Computed values

HSE06 run on RuAl2 (space group Fddd, orthorhombic), substitutional Tc impurity at the Ru site, substituted fraction x = 1/8 (remark: doubtful: it includes the strain energy of another functional's geometry) finished: energy of substitution = 1.19 eV
PBEsol run on La5AuSn2 (space group Pbam, orthorhombic), substitutional Sb impurity at the Sn site, substituted fraction x = 1/8 finished: energy of substitution = -0.77 eV
r2SCAN+D3(BJ) run on wurtzite CdSe, substitutional Sn impurity at the Se site, substituted fraction x = 1/18 finished: total magnetization of the cell = 2 μ_B, maximum atom-resolved spin moment = 0.487 μ_B
PBEsol run on Zr4IrPt7Ag4 (space group Immm, orthorhombic), middle impurity pair (remark: doubtful) finished: pair interaction energy (negative = attractive) = 0.003 eV
TM run on Ca3Ir2Ga (space group R-3c, rhombohedral), neutral Ir vacancy, supercell of 24 atoms finished: density of states within about 0.4 eV of the Fermi energy = 0.549 states/eV per atom
SevenNet-l3i5 (machine-learned potential) run on Mo3NiB3 (space group Cmcm, orthorhombic), substitutional Cr impurity at the Mo site (15-fold site), substituted fraction x = 1/18 finished: energy of substitution = 0.55 eV
TASK run on Li4Cl3Br (space group Pm-3m), neutral Li vacancy (next to 6 Cl), 32-atom cell finished: computed max. energy gap near EF = 9.090 eV, computed HOMO-LUMO energy gap ΔEHL = 0.000 eV
r²SCAN run on CuZn2Al, film, in (100) orientation,, ~9 Å thick, indexed on the ordered crystal's axes, outermost Al replaced by Au (remark: doubtful) finished: density of states within about 0.2 eV of the Fermi energy = 0.268 states/eV per atom
HSE06+D3(BJ) run on Hf2TaS4Se2 (space group P-3m1, trigonal) finished: density of states within about 0.4 eV of the Fermi energy = 0.241 states/eV per atom
PBEsol+DMFT run on Y2Co2Ga (space group Cmmm, orthorhombic), (100)-oriented surface, 5.6 Å slab finished: max. long-lived d moment (PM state) = 0.557 μ_B, largest instantaneous d-shell moment m_inst = 1.480 μ_B, mass enhancement m*/m = 1.587
PBEsol run on Hg3S2Se (space group Cc, monoclinic) (remark: without LO-TO splitting) finished: maximum zone-center phonon frequency (no LO-TO splitting) = 274 cm-1
rVV10 run on Ti3Sn12S15P2Se13 (space group Cm, monoclinic), near pair finished: pair interaction energy (negative = attractive) = -0.165 eV
HSE06 run on Ni3Sn7 (space group Im-3m), neutral Sn vacancy (7-fold site), 40-atom cell (remark: doubtful) finished: density of states within about 0.4 eV of the Fermi energy = 0.437 states/eV per atom
HSE06 run on MgYAl4, film, in (100) orientation,, t_film ≈ 9 Å, surface ∥ parent {11-20}_hex, Zn replacing the outermost Mg (remark: doubtful) finished: density of states within about 0.2 eV of the Fermi energy = 0.340 states/eV per atom
HSE06 run on Rb2LiAs (space group Cmcm), Mn substituting for Li, 1 in 8 (remark: doubtful: it includes the strain energy of another functional's geometry) finished: energy of substitution = 0.71 eV
PBEsol run on MgScS2 (space group R-3m, rhombohedral), (11-20)-oriented surface, 7.2 Å slab finished: surface energy = 1.10 J m⁻²